DFT results

crystal; system; method; remark; result
Al on Ga's site with added F near the interface of amorphous SiO2 on amorphous InGaZnO4 (model 2); at a depth of 2.3 Å in amorphous InGaZnO4 from interface 1; HISS; "one site in one model; includes a wider rearrangement of the stack; its depth differs with its charge; the same calculation in HSE06 missed its lab check"; thermodynamic charge-state transition energy (+2/+1) measured from the valence band top of amorphous InGaZnO4 1.50 eV
V_O with added N near the a-Al2O3/a-InGaZnO4 interface; at a depth of 5.1 Å in amorphous Al2O3 from interface 2; HISS; "one site in one model; includes a wider rearrangement of the stack; an unsure charge correction; the same calculation in HSE06 missed its lab check"; thermodynamic charge-state transition energy (+4/+2) measured from the valence band top of amorphous InGaZnO4 2.31 eV
V_O with added H near the a-HfO2/a-InGaZnO4 interface; at a depth of 1.0 Å in amorphous InGaZnO4 from interface 1; HISS; "one site in one model; a metastable level in HSE06; the glass itself may hold the carrier; the passivant doesn't stay bonded at the defect; includes a wider rearrangement of the stack; its depth differs with its charge; the same calculation in HSE06 missed its lab check"; thermodynamic charge-state transition energy (+2/+1) measured from the valence band top of amorphous InGaZnO4 2.71 eV